Calculated properties

Task: estimate the MS1 result for Ni4Al3In5 (P-43m).
Answer: energy relative to the composition-weighted average of NiIn₂ and NiAl₂ in their Fm-3m forms 48.80 meV/atom